Simulation summary

Within PBEsol ΔSCF on r2SCAN+rVV10 geometries, a Ru atom (bonded to 10 C) of intact adsorbed RuCp2 on clean (110)-oriented RuAl surface (coverage 1.00 per nm²) (remark: its lab check passed, but had no case like this; at best metastable, as a reacted form is lower; a charge-transfer final state, so the main line may lie higher; less sure for a transition metal in a compound) is found to have a core-level Ru 3d5/2 binding-energy shift (relative to the substrate's own line) of 1.65 eV.